DFT results

## bare Ru(0001), reaction HfCp(NMe2)3 → C11H22HfN3* + H* (by C-H scission; HfCp(NMe2)3 = (cyclopentadienyl)tris(dimethylamido)hafnium) at a full inhibitor layer of butylamine (bound by BuNH2 → C4H10N* + ½ H2; 2.5 per nm²), 1.57 nm² cell, gas at 10 Pa
transition-state theory on optB88-vdW//r2SCAN+rVV10 results
remark: not checked against measurements; the inhibitors move aside, over an unknown barrier; with estimated vibrations
Arrhenius activation energy of the surface reaction starting from the adsorbed state at 250 °C: 1.22 eV
log10 of the rate constant from the adsorbed state in s⁻¹ at 250 °C: -3.4
decadic logarithm of the reverse reaction rate constant, k in s⁻¹, at 250 °C: 2.0
log10 of the reaction probability at 250 °C: -13.1

## ScF3(100) surface at a six-coordinate site, top Sc atom (originally bonded to 6 F) carrying 2 CH3 (the surface has 2 F fewer), 1.62 nm² supercell
r2SCAN+rVV10 results
Bader partial charge on the scandium atom: 2.11 e
combined Bader charge of the ligands: -1.12 e
outward displacement of the Sc atom: 0.10 Å
minimum Sc-surface bond length: 2.03 Å
residual coordination number of the Sc atom to the surface: 4